DFT results

| crystal | space group | method | E_form [eV atom⁻¹] |
|---|---|---|---|
| Mo2Pd | C2/m, #12 | DFT (r2SCAN) | -0.01 |
| Sr6Gd12Al12O41 | Cm, #8 | DFT (r2SCAN) | -3.45 |
| Cu3Pt3Ru4Ir2O24 | Immm, #71 | DFT (r2SCAN) | -0.86 |
| Sn3S4 | P21, #4 | r²SCAN+rVV10 | -0.42 |
| Ba2P | P63/mmc, #194 | r²SCAN+rVV10 | -0.92 |
| TiNi6Pt4ZnAl8 | P4mm, #99 | DFT (r2SCAN) | -0.77 |
| CsCl-type MgPd | Pm-3m | DFT (r2SCAN) | -0.73 |
| La16TbIr15O48 | P-1, #2 | r²SCANh | -2.37 |